DFT results

Q: What does GGA-PBEsol give for PbSiO3 (lead metasilicate) (space group Pm-3m) (sheared by +2.25% between the [001] and [110] axes)?
A: The strain energy is 3.202 meV atom⁻¹ and the τ_shear is 4.605 GPa.

Q: What does GGA-PBEsol give for CaZrCo4Si4 (space group C2/m) (-2.25% uniaxial strain along [010])?
A: The strain energy is 4.687 meV atom⁻¹ and the σ (uniaxial, tension positive) is -4.562 GPa.